DFT results

| formula | symmetry | theory | E_f [eV atom⁻¹] | lab value |
|---|---|---|---|---|
| Pd₅Ni | P4/mmm | r2SCAN | 0.0 | - |
| Sc₆Tl₂Sb₃Se₆ | P-31m | r2SCAN | -1.4 | - |
| TlLa2BiO7 | Imma | r2SCAN | -2.3 | - |
| Rb7Cu5Nb4O4Te12 | P42/mcm | r2SCAN | -1.1 | - |
| MoMgCa₂O₆ | P2₁/c | r2SCAN | -2.9 | - |
| Mo₅TaK₂Te₆ | Pm | r2SCAN | -0.6 | - |
| Cd₃Pd₂ | P4₁32 | r2SCAN+rVV10 | -0.3 | - |
| FeAl6 | Cmcm | r2SCAN | -0.1 | - |
| CuMoO4 | Imma | r2SCAN+U+rVV10 | -1.4 | CuMoO4 (P-1): formation enthalpy = -225 kcal/mol (298 K) |
| B₂As₃S₂ | P3 | r2SCAN+rVV10 | -0.3 | - |
| NaPO₃ | P-1 | r2SCAN | -2.4 | (NaPO3)3 (Pnma): formation enthalpy = -873 kcal/mol (298 K) |
| CdBeCa₃As₂S₂ | R-3m | r2SCAN+rVV10 | -1.5 | - |
| V₄Cu₃LaO₁₂ | Im-3 | r2SCAN | -2.3 | - |
| beta-CuRbC₂ | - | r2SCAN | 0.2 | - |
| BiPtBa | P2₁3 | r2SCAN | -0.8 | - |
| ScNaTe₂ | R-3m | r2SCAN+rVV10 | -1.4 | - |
| Li23Nb8O32 | Cm | r2SCAN | -2.6 | - |
| Ag4TeO5 | C2/c | r2SCAN | -0.5 | - |
| ReScMnO₇ | P-3 | r2SCAN+U+rVV10 | -2.3 | - |
| Cd₃I₅ | P-3m1 | r2SCAN+rVV10 | -0.7 | - |
| Sn₂InCuCo₂Ta₂Ti | Imm2 | r2SCAN | -0.2 | - |
| IrNi₃Ac₄ | Pmm2 | r2SCAN | -0.3 | - |
| Bi5As11O23 | P1 | r2SCAN+rVV10 | -1.3 | - |
| Al₆Ca₂SrC₆ | Pnma | r2SCAN | -0.2 | - |